DFT results

At the r2SCAN level, BiSc(BO3)2 (R-3) shows an electron effective mass of 1.10 m_e.

According to r2SCAN, Mg4ReN5 (I4) has an electron effective mass of 3.30 m_e.

According to r2SCAN, lawsonite (CaAl2Si2O7(OH)2·H2O) (Cmcm) has an electron effective mass of 0.47 m_e.

At the r2SCAN+rVV10 level, C6H12CaN4O9S2 (P-1) shows an electron effective mass of 6.30 m_e.

At the r2SCAN+rVV10 level, Sb2AsSe2 (C2/m) shows an electron effective mass of 0.19 m_e.

According to r2SCAN+rVV10, WMoSe3S (P-6m2) has an electron effective mass of 0.43 m_e.

According to r2SCAN, CaTcO4 (I4_1/a) has an electron effective mass of 3.50 m_e.

At the r2SCAN+U level, LiGaUCl6 (P-31c) shows an electron effective mass of 25.00 m_e.

At the r2SCAN level, LiAc2BiO6 (P2_1/c) shows an electron effective mass of 0.82 m_e.

According to r2SCAN+rVV10, Ca3P2 (calcium phosphide) (P-3m1) has an electron effective mass of 0.82 m_e.

At the r2SCAN level, Cu2ZrTeSeS (C2/m) shows an electron effective mass of 0.60 m_e.

According to r2SCAN+rVV10, ordered Mg0.5Zn0.5Te (Cm) has an electron effective mass of 0.20 m_e.